Crystal & Case & Method & Remark & Transition level above valence band of SnO (+1/-1) [eV] \\
\hline
interstitial H near the interface of amorphous Al2O3 on SnO(001) & 0.4 Å from interface 1 in a-Al2O3, bonded to 1 O for q = +1 and to 1 Sn for q = -1 & r2SCAN+rVV10 & one site in one model; one charge is only metastable; its depth differs with its charge; the same calculation in HSE06 missed its lab check & 0.51 \\